1. a-SiO2 with an OH site density of 4.1 sites/nm², reaction [C4H10O2Si]H* + Ru(EtCp)2 → [C4H10O2Si]Ru(EtCp)* + EtCpH (Ru(EtCp)2 = bis(ethylcyclopentadienyl)ruthenium) at a full inhibitor layer of butyltrihydroxysilane (bound by Si(nBu)(OH)3 + H* → SiC4H11O2* + H2O; 2.8 per nm²), less one molecule per cell,, in-plane cell area 1.45 nm², pressure of the gas 10 Pa: transition-state theory on optB88-vdW//r2SCAN+rVV10 (remark: not checked against measurements; an unconfirmed saddle; one patch of a glass that a learned potential made; the product can fall back, so it assumes a further step that takes 1 s; the separated products may be too high; the slab has a lower form; with estimated vibrations) log10 of the net rate per site in s⁻¹, ignoring competing reactions (150 °C) -14.7, log10 of the net rate per site in s⁻¹, ignoring competing reactions (250 °C) -12.6, log10 of the net rate per site in s⁻¹, ignoring competing reactions (350 °C) -10.4